Computed values

SrMg2Ge (space group P4/nmm) by r2SCAN => unscreened plasma energy of the conduction electrons 3.01 eV, lowest unscreened intraband plasma energy over electric-field directions 0.85 eV, lowest bulk plasmon energy 11.89 eV, αs (opaque sample) 49 %, VLT (10 nm film) 17 %, hyperbolic window width 0.17 eV
Sc8P3NSe3 (space group R-3m) by r2SCAN => wavelength of the dip in reflectivity 540 nm, reflectivity at the dip 26 %
Ga₄Au₃AgY₂ (space group P4̄m2, no. 115) by r2SCAN => unscreened plasma energy of the conduction electrons 5.58 eV, lowest unscreened intraband plasma energy over electric-field directions 5.21 eV, lowest bulk plasmon energy 11.99 eV, plasmonic figure of merit −ε′/ε″ at 633 nm 0.37, αs (opaque sample) 37 %, VLT (10 nm film) 31 %
Zn₃Ga₂Se₆O₁₈ (space group P2₁/c, no. 14) by r2SCAN => energy separation ΔE to the next valence band 0.00 eV
GaPtPdNi (space group Pmmm, no. 47) by r2SCAN => magnetic moment per atom 0.2 μB/atom
GaCrRhO6 (space group P42nm) by r2SCAN => bare plasma frequency ωpl 1.45 eV, r.m.s. Fermi speed 1.71 ×10⁵ m/s, ρ0λ product 42.9 ×10⁻¹⁶ Ω m², minimum plasma energy ħω_p 1.23 eV, maximum plasma frequency 1.80 eV, resistivity–mean free path product along the best axis 28.7 ×10⁻¹⁶ Ω m²
MoSeBr (space group F4̄3m, no. 216) by r2SCAN shifted to the HSE06 gap => long-wavelength index of refraction 3.05, ion-clamped dielectric constant 9.33, refractive index n (λ = 589 nm) 3.65, E_onset (direct absorption, α = 1/μm) 1.99 eV, calculated absorption threshold measured from the band-gap energy 0.30 eV, E_onset (direct absorption, α = 10/μm) 2.33 eV
Sn₂PdRuSr (space group P4/nmm, no. 129) by r2SCAN => Ru–Sn nearest-neighbor distance 2.62 Å, Pd–Sn nearest-neighbor distance 2.70 Å, Sr–Ru nearest-neighbor distance 3.41 Å
Au₆La (space group C2/c, no. 15) by r2SCAN => formation energy from the elements -0.5 eV/atom
CdLi₂I₄ (space group I4̄, no. 82) by r2SCAN shifted to the HSE06 gap with spin–orbit coupling => long-wavelength index of refraction 1.94, ion-clamped dielectric constant 3.75, refractive index n (λ = 589 nm) 2.00, double refraction at long wavelengths 0.008, birefringence (λ = 589 nm) 0.009, Abbe coefficient 19
ZnAu₂Mg (space group P6₃/mmc, no. 194) by r2SCAN => unscreened plasma energy of the conduction electrons 7.12 eV, lowest unscreened intraband plasma energy over electric-field directions 6.07 eV, plasmonic figure of merit −ε′/ε″ at 633 nm 1.9, αs (opaque sample) 24 %, VLT (10 nm film) 38 %, hyperbolic window width 0.00 eV
NiGdSi₂ (space group Cmcm, no. 63) by r2SCAN => C_abs/V of a small sphere in water (400–700 nm) 16 μm²/μm³, C_abs/V of a small sphere in water (700–1350 nm) 7.3 μm²/μm³
In₃IrF (space group Cmmm, no. 65) by r2SCAN+rVV10 => ε1 at 633 nm 1.3, ε″(633 nm) 1.2
Na3Ni(AsO4)(CO3) (space group P21/m) by r2SCAN+U => mean Bader charge on sodium atoms 0.89 e, mean Bader charge on nickel atoms 1.38 e, mean Bader charge on carbon atoms 2.34 e, mean Bader charge on arsenic atoms 2.80 e, mean Bader charge on oxygen atoms -1.31 e
Ti4GeSiN2 (space group P-6m2) by r2SCAN => Si 3p PDOS per atom integrated over occupied states 2.9, EF-referenced center of mass of the occupied Si 3p partial DOS -3.78 eV, N 2p PDOS per atom integrated over occupied states 4.1, EF-referenced center of mass of the occupied N 2p partial DOS -5.76 eV
FeNaI₄ (space group I4̄, no. 82) by r2SCAN+U+rVV10 => mean Bader basin volume V_Bader of Na 11.4 Å3, mean Bader basin volume V_Bader of Fe 14.3 Å3, mean Bader basin volume V_Bader of I 55.5 Å3